aluminum antimonide AlSb (space group No. 166), two-dimensional (2D) nanosheet, 1 monolayer by PBE+D3(BJ) → average nearest-neighbor distance ⟨dNN⟩ 2.785 angstrom, distance between the outermost atomic planes 5.925 angstrom, unit cell dimension a 3.428 angstrom
TiNbO4 (space group Cmmm), (100) surface, 10.0 Å film by r2SCAN meta-GGA → work function 4.78 eV
ScIn2AlN4 (space group Cmmm), neutral N interstitial, 32-atom cell, from the pure elements by GGA-PBEsol → ΔEf 2.88 eV
Mn2RuGe (space group Ama2) by GGA-PBEsol (remark: doubtful) → unit cell dimension a 4.100 angstrom, unit cell dimension b 8.341 angstrom, c lattice constant 5.796 angstrom, ρ 9.502 g/cm³, average nearest-neighbor distance ⟨dNN⟩ 2.457 angstrom, shortest interatomic contact 2.437 angstrom